- B in place of Al paired with Sc in place of Al at the 180° domain wall on (11-20) in wurtzite AlN, the armchair inversion boundary, charge 0, defect at (0.333, 0.667, 0) and (-0.333, 0.333, -0.5) of the non-polar parent's cell, one defect per 107 Å² of wall, wall moving held flat: LDA on r2SCAN+rVV10 geometries (remark: not checked against measurements) highest overall climb for the wall to pass the defect (easier direction) 2.054 eV, highest overall climb for the wall to pass the defect (harder direction) 2.143 eV, barrier for the same area of wall without the defect 1.946 eV
- substitutional Y on the Zr site with a paired O vacancy at the 180° domain boundary on the (010) plane in polar Pca2₁ ZrO₂, no sign change of the tetragonal X2⁻ mode, polar layers in register, net charge +1, defect at fractional positions (0, 0, 0) and (-0.25, -0.25, -0.25) of the nonpolar parent, O site with CN = 3, wall area 54 Å² per defect, wall migration by the shift-inside path (O stays in its cation tetrahedron): r2SCAN+rVV10 (remark: not checked against measurements; the defect's form is only metastable; the wall slides freely from some places; only estimated from the clean wall's barrier; uncorrected for its images' field, which can attract the wall) highest overall climb for the wall to pass the defect (easier direction) 1.324 eV, highest overall climb for the wall to pass the defect (harder direction) 1.373 eV
- defect associate of a vacant Ga site and O replacing N at the 180° (213̄0) domain boundary in wurtzite-type GaN, IDB* inversion domain boundary, kinks every 2½ unit cells, wall step by motion of these kinks, defect charge -2, positions (0.333, 0.667, 0) and (-0.333, 0.333, 0) in units of the nonpolar parent's lattice vectors, 1 defect per 87 Å² of wall: HSE06 on r2SCAN+rVV10 geometries (remark: not checked against measurements; uncorrected for its images' field, which can attract the wall) highest overall climb for the wall to pass the defect (easier direction) 1.780 eV, highest overall climb for the wall to pass the defect (harder direction) 1.906 eV
- substitutional Al on the Hf site with a paired O vacancy at the 180° domain boundary on the (100) plane in polar Pca2₁ Hf₀.₅Zr₀.₅O₂, with the tetragonal pattern reversed and the polar layers in register, cations ordered in planes that alternate along c, charge +1, defect at (0, 0, 0) and (-0.25, -0.25, 0.25) of the non-polar parent's cell, 3-fold O site, one defect per 51 Å² of wall, wall moving with oxygen crossing the cation plane: r2SCAN+rVV10 (remark: not checked against measurements; the wall slides freely from some places; a well on the path isn't counted; uncorrected for its images' field, which can attract the wall) highest overall climb for the wall to pass the defect (easier direction) 0.969 eV, highest overall climb for the wall to pass the defect (harder direction) 1.096 eV
- a vacancy of O at the 180° domain wall on (100) in polar orthorhombic (Pca21) HfO2, with the tetragonal pattern reversed and the polar layers in register, charge +1, defect at (0.25, 0.75, 0.25) of the non-polar parent's cell, 3-fold O site, one defect per 51 Å² of wall, wall moving with oxygen crossing the cation plane: PBEsol on r2SCAN+rVV10 geometries (remark: not checked against measurements; the wall slides freely from some places; uncorrected for its images' field, which can attract the wall) highest overall climb for the wall to pass the defect (easier direction) 0.676 eV, highest overall climb for the wall to pass the defect (harder direction) 0.693 eV
- Y in place of Hf paired with a vacancy of O at the 180° domain wall on (100) in polar orthorhombic (Pca21) HfO2, with the tetragonal pattern kept and the polar layers in register, charge +1, defect at (0, 0, 0) and (0.25, -0.25, -0.25) of the non-polar parent's cell, 3-fold O site, one defect per 51 Å² of wall, wall moving with oxygen staying in its cation tetrahedron: HSE06 on r2SCAN+rVV10 geometries (remark: not checked against measurements; the wall slides freely from some places; the fixed cell favours places midway through a step; depends on the cell's width; uncorrected for its images' field, which can attract the wall) highest overall climb for the wall to pass the defect (easier direction) 0.710 eV, highest overall climb for the wall to pass the defect (harder direction) 0.916 eV
- substitutional Si on the Hf site with a paired O vacancy at the 180° domain boundary on the (010) plane in polar Pca2₁ Hf₀.₅Zr₀.₅O₂, tetragonal pattern preserved, polar layers aligned, layered cation ordering along c, charge state 0, defect at (0, 0, 0) and (0.25, -0.25, 0.25) in the nonpolar parent cell, 3-fold coordinated O site, one defect per 53 Å² of wall area, wall motion with O remaining inside its cation tetrahedron: LDA on r2SCAN+rVV10 geometries (remark: not checked against measurements; the defect partly reverses its neighbours; the wall slides freely from some places; only estimated from the clean wall's barrier) highest overall climb for the wall to pass the defect (easier direction) 1.158 eV, highest overall climb for the wall to pass the defect (harder direction) 1.234 eV
- substitutional Al on the Hf site with a paired O vacancy at the 180° domain boundary on the (010) plane in polar Pca2₁ HfO₂, no sign change of the tetragonal X2⁻ mode, polar layers in register, net charge +1, defect at fractional positions (0, 0, 0) and (-0.25, -0.25, 0.25) of the nonpolar parent, O site with CN = 3, wall area 53 Å² per defect, wall migration by the shift-inside path (O stays in its cation tetrahedron): r2SCAN on r2SCAN+rVV10 geometries (remark: not checked against measurements; the wall slides freely from some places; uncorrected for its images' field, which can attract the wall) highest overall climb for the wall to pass the defect (easier direction) 1.368 eV, highest overall climb for the wall to pass the defect (harder direction) 1.509 eV
- O vacancy at the 180° domain boundary on the (100) plane in polar Pca2₁ Hf₀.₅Zr₀.₅O₂, for a defect in the +2 charge state on the 3-fold oxygen site at (0.25, 0.75, 0.25) of the nonpolar parent cell, one per 51 Å² of wall, cation layers alternating along c, tetragonal distortion unreversed, polar layers in registry, wall advancing without O leaving its cation tetrahedron: r2SCAN+rVV10 (remark: not checked against measurements; the defect changes its form as the wall passes; a layer can be half reversed, so the wall's places are only nominal; the periodic cell distorts the wall's potential step; the wall slides freely from some places; the fixed cell favours places midway through a step; depends on the cell's width; a well on the path isn't counted; uncorrected for its images' field, which can attract the wall) highest overall climb for the wall to pass the defect (easier direction) 1.138 eV, highest overall climb for the wall to pass the defect (harder direction) 1.206 eV
- Al in place of Zr paired with a vacancy of O at the 180° domain wall on (100) in polar orthorhombic (Pca21) ZrO2, with the tetragonal pattern reversed and the polar layers in register, charge +1, defect at (0, 0, 0) and (0.25, -0.25, 0.25) of the non-polar parent's cell, 3-fold O site, one defect per 51 Å² of wall, wall moving with oxygen crossing the cation plane: PBEsol on r2SCAN+rVV10 geometries (remark: not checked against measurements; the defect changes its form as the wall passes; a layer can be half reversed, so the wall's places are only nominal; uncorrected for its images' field, which can attract the wall) highest overall climb for the wall to pass the defect (easier direction) 1.038 eV, highest overall climb for the wall to pass the defect (harder direction) 1.305 eV
- Ta in place of Hf paired with N in place of O at the 180° domain wall on (010) in polar orthorhombic (Pca21) Hf0.5Zr0.5O2, tetragonal pattern preserved, polar layers aligned, layered cation ordering along c, charge state 0, defect at (0, 0, 0) and (0.25, -0.25, 0.25) in the nonpolar parent cell, 3-fold coordinated O site, one defect per 53 Å² of wall area, wall motion with O remaining inside its cation tetrahedron: r2SCAN+rVV10 (remark: not checked against measurements; the wall slides freely from some places) highest overall climb for the wall to pass the defect (easier direction) 0.278 eV, highest overall climb for the wall to pass the defect (harder direction) 0.683 eV
- Mg_Al–Hf_Al complex at a (112̄0)-oriented 180° domain wall in wurtzite-phase AlN, migration of an armchair inversion boundary held planar, one defect pair per 107 Å² of wall, overall charge 0, nonpolar parent-cell positions (0.333, 0.667, 0) and (-0.333, 0.333, -0.5): r2SCAN+rVV10 (remark: not checked against measurements) highest overall climb for the wall to pass the defect (easier direction) 2.084 eV, highest overall climb for the wall to pass the defect (harder direction) 2.125 eV, barrier for the same area of wall without the defect 2.042 eV